First-principles data

| Crystal | Functional | Pt z-coordinate relative to the top atoms of the clean slab (positive towards vacuum) [Å] | Deviation of the platinum atom from the regular lattice position [Å] | Distance from the platinum atom to its nearest silicon neighbor [Å] | Distance from the platinum atom to its nearest nickel neighbor [Å] | Atoms-in-molecules (AIM) charge of platinum [e] | Maximum host-atom displacement [Å] |
|---|---|---|---|---|---|---|---|
| Pt_Si in NiSi2(111) (Si-terminated, top-plane site) | rev-vdW-DF2 | -0.17 | 0.17 | 2.47 | 2.48 | -0.81 | 0.19 |